monoclinic HfO2, N_{i}–Nb_{Hf} center, charge +2, atom: Nb with 7 O at 2.03 to 2.19 Å and 1 N at 2.07 Å, part of the defect
functional: HSE06 ΔSCF on r²SCAN geometries
remark: such values missed their lab check, which had only other elements
Nb 3d core-level shift with respect to Nb_Hf in the +1 charge state: -0.15 eV